Simulation summary

Cu<sub>2</sub>AlBS<sub>4</sub> (space group I-4), +1.6% biaxial strain in the (001) plane | optB88-vdW | theoretical smallest direct gap: 1.967 eV